Computed values

## SrCeO3 (R-3)
r²SCAN results
theoretical energy gap: 2.56 eV

## CuHg2GaTe4 (#31)
r2SCAN+rVV10 results
formation energy from the elements: -0.23 eV per atom